According to LDA, Se in Pbam (remark: doubtful) has a ⟨v$_F$⟩ of 11.86 10⁵ m/s.

At the PET-OMat-S (machine-learned potential) level, NbCo2Al in P4/mmm shows an atomic volume of 12.9 Å^3/atom.

According to PBEsol, MnFeNi in P3m1 has an atomic volume of 10.3 Å^3/atom.

According to MS2, Sc$_2$AlN$_3$ in Immm ((001) biaxial strain, ε = -0.5%) has an atomic volume of 10.4 Å^3/atom.

At the PBE level, InGa$_3$O$_6$ in Cm ((010) biaxial strain, ε = -2%) shows an electron effective mass of 0.21 m₀.

According to PBEsol, Na2NiO2 in I4/mmm (remark: not the ground state) has an elastic constant C$_{44}$ of 21.04 GPa, a maximum local spin moment of 1.234 μB, a VRH Poisson's ratio of 0.260, a longitudinal acoustic velocity (polycrystalline average) of 4.966 km/s, a polycrystalline transverse sound velocity of 2.829 km/s and a Debye characteristic temperature from elastic data of 389.3 K.

According to PBEsol, SrPbGe2O6 in P4/mmm (+2.25% uniaxial strain along [001]) has an average DOS within approximately ±0.2 eV of the Fermi level of 0.014 states/eV per atom, a strain energy E$_s$ of 3.687 meV atom⁻¹ and a uniaxial stress σ (positive in tension) of 4.735 GPa.

According to r2SCAN, MgLa2O4 in I4/mmm (+1.6% biaxial strain in the (001) plane, other dimensions held) has a strain energy E$_s$ of 6.259 meV atom⁻¹ and an average of the two in-plane principal stresses (tension taken as positive) of 4.783 GPa.

At the PET-OMat-S (machine-learned potential) level, PtZnOSe in R3m shows a polycrystalline shear modulus in the Voigt-Reuss-Hill approximation of 18.01 GPa, an isotropic Young's modulus in the Voigt–Reuss–Hill (VRH) scheme of 50.59 GPa, an elastic constant C$_{11}$ of 96.26 GPa, an elastic constant C$_{12}$ of 85.45 GPa, an elastic constant C$_{13}$ of 54.84 GPa and an elastic constant C$_{33}$ of 243.6 GPa.

At the r2SCAN+D3(BJ) level, BiI in P6$_3$/mmc shows a ΔE$_f$ of 0.37 eV atom⁻¹. When BiI (C2/m) is measured, the formation enthalpy is -13.33 kcal/mol (298 K).

According to PBE, RhPt$_2$ in P-3m1 ((0001) biaxial strain, ε = +1.5%) has a lowest optical phonon frequency at Γ (imaginary shown as negative) of 77.37 cm^-1.

At the PBEsol level, ScBP$_2$ in Amm2 (in the ScBAs$_2$ lattice) shows an average distance from each atom to its closest neighbor of 2.095 Å and an average first-shell bond length around the P site of 1.954 Å.

At the MS2 level, NbFeSb in F-43m shows an electron effective mass of 0.33 m₀.

According to PET-MAD-S 1.6 (machine-learned potential), Ge2S3Se in P3m1 (remark: doubtful: it includes the strain energy of another functional's geometry) has a ΔE$_f$ of -0.24 eV atom⁻¹.

At the MACE-MPA-0 (machine-learned potential) level, GaAlPSb in R3m shows an atomic volume of 25.2 Å^3/atom.

According to PBE, Al2AsSb in R3m (+1.6% biaxial strain in the (0001) plane) has a lattice constant a of 4.298 Å, a cell length c of 20.61 Å, a density ρ of 3.787 g/cm3, an average distance from each atom to its closest neighbor of 2.557 Å, a shortest center-to-vertex distance in the Al coordination polyhedron of 2.490 Å and a longest Al bond length in the first coordination shell of 2.692 Å.

According to PBE0@PBE, ordered In₀.₂₅Ga₀.₂₅Al₀.₅N in P4̄2m has a calculated minimum vertical band gap of 3.719 eV.

According to PBEsol, HfCo$_2$ in Fd-3m (remark: without LO-TO splitting) has a highest optical phonon frequency at Γ of 327 cm^-1.

At the PBE level, CrNbN2 in P3m1 shows a density ρ of 6.076 g/cm3, an average distance from each atom to its closest neighbor of 1.930 Å, a lattice constant a of 3.156 Å, a cell length c of 5.478 Å and an average distance from the Cr site to its 4 nearest neighbors of 1.891 Å.

At the PBEsol level, PbZrO3 in P4mm (remark: without LO-TO splitting) shows a highest optical phonon frequency at Γ of 554 cm^-1.

According to RPBE, an ultrathin sheet of Ge$_2$TeSe (remark: doubtful) has an electron affinity χ of 3.38 eV.

At the PBEsol level, ScAsGa$_4$Al$_2$N$_8$ in I-4m2 shows an average DOS within approximately ±0.4 eV of the Fermi level of 0.083 states/eV per atom.

At the SevenNet-l3i5 (machine-learned potential) level, Ge$_5$Si in P2/m (remark: without LO-TO splitting) shows a highest optical phonon frequency at Γ of 336 cm^-1.

According to r2SCAN, Li$_2$NbSe$_2$ in P-4m2 (P-4m2 ordering, 100% unlike pairs) has an atomic volume of 21.2 Å^3/atom.